DFT (r2SCAN) predicts that HfTa3Si2 (space group Cmmm) has a mean energy for a set of vacant lattice sites of 2.74 eV.